{"compound": "gaseous MoO2FCl⁺", "system": "doublet, cation of: chlorofluorodioxomolybdenum", "method": "ωB97X-D3(BJ)", "lowest Hirshfeld spin population (Nα − Nβ) on one O atom": 0.28, "highest O Hirshfeld spin population": 0.87, "spin population (Hirshfeld) of the fluorine atom": -0.01, "spin population (Hirshfeld) of the chlorine atom": -0.01}